- bare Cu(100), surface Cu atom (bonded to 8 Cu, and to F of the adsorbate; 0.1 Å above the adsorbate-free surface's top heavy atom; one of 2 alike) beside adsorbed atomic F, coverage 0.99 per nm²: r²SCAN ΔSCF on r²SCAN+rVV10 geometries (remark: its lab check passed, but had no case like this) Cu 2p3/2 core-level binding energy (CLBE, Fermi-level reference, aligned to one measured peak) 932.17 eV, Cu 2p3/2 relative binding energy (substrate line set to zero) -0.64 eV, Cu 2p3/2 initial-state shift vs. the substrate line -0.71 eV, ΔBE_final(Cu 2p3/2) vs. substrate peak 0.07 eV